Simulation summary

formula & system & method & remark & result \\
\hline
amorphous Al$_2$O$_3$/amorphous In$_3$GaZn$_2$O$_8$ heterostructure & added Ti atom (bonded to 5 O at 1.74 to 2.08 Å; 2.3 Å into the amorphous In3GaZn2O8 from the interface) at Ti on In's site with added H (charge +2; 1.9 Å into the amorphous In3GaZn2O8 from the interface) in a stack & r²SCAN ΔSCF on HSE06 geometries & atoms' shifts narrowly missed their lab check; one small model of the interface; a final state kept from drawing electrons into an empty level & core-level Ti 2p3/2 binding energy (from the valence band maximum of amorphous In3GaZn2O8, calibrated to one measured line) 456.62 eV \\
clean TiN(100) surface & surface Ti atom (bonded to 5 N, and to N of the adsorbate; 0.1 Å below the adsorbate-free surface's top heavy atom) beside intact adsorbed HNEtMe, adsorbed at an areal density of 0.86/nm² & r²SCAN ΔSCF on r²SCAN+rVV10 geometries & its lab check passed, but had no case like this; its calibration, in a metal, may not carry over & core-level Ti 2p3/2 binding energy (from the Fermi level, calibrated to one measured line) 454.89 eV \\
bare anatase TiO2(101) & surface Ti atom (bonded to 5 O, and to C of the adsorbate; 0.7 Å below the adsorbate-free surface's top heavy atom) beside intact adsorbed AlMe3, coverage 0.86 per nm² & PBEsol ΔSCF on r²SCAN+rVV10 geometries & its lab check passed, but had no case like this; its calibration, in a metal, may not carry over; less sure, as electrons probably drifted into a level that the hole pulls down; less sure for a transition metal in a compound & core-level Ti 2p3/2 binding energy (from the vacuum level of the adsorbate-free surface, calibrated to one measured line) 462.88 eV \\
adsorbate-free Ti(0001) & surface Ti atom (bonded to 12 Ti, and to Hf of the adsorbate; 0.6 Å below the adsorbate-free surface's top heavy atom) beside reacted HfCl4 (split into Cl2Hf (on Ti) and 2 × Cl (on Ti)), adsorbed at an areal density of 0.84/nm² & r²SCAN ΔSCF on r²SCAN+rVV10 geometries & its lab check passed, but had no case like this; other products may be lower & core-level Ti 2p3/2 binding energy (from the Fermi level, calibrated to one measured line) 452.96 eV; core-level Ti 2p3/2 binding-energy shift (relative to the substrate's own line) -0.77 eV; initial-state part of the Ti 2p3/2 shift (relative to the substrate's own line) -0.89 eV; final-state (screening) part of the Ti 2p3/2 shift (relative to the substrate's own line) 0.12 eV \\
adsorbate-free Ir(111) & Ti atom (bonded to 4 Br, and to 4 Ir of the surface) of intact adsorbed TiBr4, adsorbed at an areal density of 0.98/nm² & PBEsol ΔSCF on r²SCAN+rVV10 geometries & its lab check passed, but had no case like this; its calibration, in a metal, may not carry over; less sure for a transition metal in a compound & core-level Ti 2p3/2 binding energy (from the Fermi level, calibrated to one measured line) 454.96 eV \\
amorphous Ta$_2$O$_5$ surface with OH at an areal density of 4.7 nm⁻² & Ti atom (in C9H21O3Ti; bonded to 3 O, and to 3 O of the surface) of the adsorbed product of the step O-H* + Ti(OiPr)4 → O-Ti(OiPr)3* + iPrOH, adsorbed at an areal density of 0.79/nm² & PBEsol ΔSCF on r²SCAN+rVV10 geometries & its lab check passed, but had no case like this; one small patch, and a learned potential made the glass; the surface is metastable, as it has a lower form; its calibration, in a metal, may not carry over; the product may have lower forms; less sure for a transition metal in a compound & core-level Ti 2p3/2 binding energy (from the vacuum level of the adsorbate-free surface, calibrated to one measured line) 461.99 eV \\
bare Ru(0001) & Ti atom (bonded to 4 O) of intact adsorbed Ti(OiPr)4, coverage 0.63 per nm² & r²SCAN ΔSCF on r²SCAN+rVV10 geometries & its lab check passed, but had no case like this; its calibration, in a metal, may not carry over; less sure for a transition metal in a compound & core-level Ti 2p3/2 binding energy (from the Fermi level, calibrated to one measured line) 455.94 eV \\
orthorhombic Hf0.5Zr0.5O2 between TiN(111) electrodes & Ti atom (bonded to 3 N at 2.07 to 2.11 Å and 1 O at 2.15 Å; 4.1 Å from the defect's centre; in the electrode's outer plane that the polarization points away from) at F on O's site (1.4 Å outside the electrode's outer plane that the polarization points away from) in a stack & PBEsol ΔSCF on r²SCAN geometries & atoms' shifts narrowly missed their lab check; one small model of the interface; atoms move off their sites; the stack's own moments are left out & core-level Ti 2p3/2 binding energy (from the Fermi level, calibrated to one measured line) 455.22 eV; core-level Ti 2p binding-energy shift (relative to the mean line inside the electrode without the defect) -0.34 eV; initial-state part of the Ti 2p shift (relative to the mean line inside the electrode without the defect) -0.26 eV; final-state (screening) part of the Ti 2p shift (relative to the mean line inside the electrode without the defect) -0.08 eV \\
amorphous HfO$_2$ surface with OH at an areal density of 6.7 nm⁻² & Ti atom (in C9H21O3Ti; bonded to 3 O, and to 2 O of the surface) of the adsorbed product of the step O-H* + Ti(OiPr)4 → O-Ti(OiPr)3* + iPrOH, adsorbed at an areal density of 0.84/nm² & HSE06 ΔSCF on r²SCAN+rVV10 geometries & its lab check passed, but had no case like this; one small patch, and a learned potential made the glass; its calibration, in a metal, may not carry over; the product may have lower forms; less sure for a transition metal in a compound & core-level Ti 2p3/2 binding energy (from the vacuum level of the adsorbate-free surface, calibrated to one measured line) 461.92 eV \\
sandwich of non-crystalline SiO$_2$ between TiN(001) slabs (oxygen content raised by 1.7 atoms per nm²) & Ti atom (bonded to 5 N at 2.01 to 2.16 Å and 1 F at 2.21 Å; bonded to the added F; in the electrode's outer plane) at F on O's site (2.0 Å into the amorphous SiO2 from the electrode's outer plane) in a stack & PBEsol ΔSCF on r²SCAN geometries & atoms' shifts narrowly missed their lab check; one small model of the interface & core-level Ti 2p3/2 binding energy (from the Fermi level, calibrated to one measured line) 455.77 eV; core-level Ti 2p binding-energy shift (relative to the mean line inside the electrode without the defect) 0.22 eV; initial-state part of the Ti 2p shift (relative to the mean line inside the electrode without the defect) 0.29 eV; final-state (screening) part of the Ti 2p shift (relative to the mean line inside the electrode without the defect) -0.07 eV \\
clean monoclinic ZrO$_2$($\bar{1}$11) surface & Ti atom (in I3Ti; bonded to 3 I, and to 2 O of the surface) of reacted TiI4 (split into I3Ti (on O and Zr) and I (on Zr)), adsorbed at an areal density of 0.75/nm² & HSE06 ΔSCF on r²SCAN+rVV10 geometries & its lab check passed, but had no case like this; its calibration, in a metal, may not carry over; other products may be lower; less sure, as electrons probably drifted into a level that the hole pulls down; less sure for a transition metal in a compound & core-level Ti 2p3/2 binding energy (from the vacuum level of the adsorbate-free surface, calibrated to one measured line) 462.21 eV \\